Computed values

YAuO2 (P63/mmc, #194), F(O), doped at 1 in 16, biaxially strained by -1.5% in the (0001) plane by DFT-PBE => net spin magnetisation per cell 0.961 μB, maximum site-projected spin moment 0.322 μB
lithium hydrogen sulfide (Pcca, #54), Va(H)^× (site 2 of 2), supercell size: 48 atoms by DFT-PBE => net spin magnetisation per cell 1 μB, maximum site-projected spin moment 0.408 μB
sodium orthoantimonate (P-43n, #218), Sn(Sb), 1 of 4 replaced by DFT-r2SCAN => net spin magnetisation per cell 1 μB, maximum site-projected spin moment 0.178 μB
cobalt dichloride (C2/m, #12), Cu(Co), 1 of 12 replaced by DFT-PBE => net spin magnetisation per cell 3.978 μB, maximum site-projected spin moment 2.481 μB
Al4AsSb3 (Cm, #8), Va(As)^×, supercell size: 32 atoms by DFT-HSE06 => net spin magnetisation per cell 1 μB, maximum site-projected spin moment 0.080 μB
cuprous chromite (C2/m, #12), O(i)^×, supercell size: 32 atoms by LAK => net spin magnetisation per cell 2 μB, maximum site-projected spin moment 2.834 μB
hexagonal germanium oxide, Va(Ge)^×, supercell size: 27 atoms by DFT-PBE => net spin magnetisation per cell 4 μB, maximum site-projected spin moment 0.614 μB
GaAl2As3 (P3m1, #156), Mg(Ga), 1 of 4 replaced by WC (remark: doubtful) => net spin magnetisation per cell 0.191 μB, maximum site-projected spin moment 0.017 μB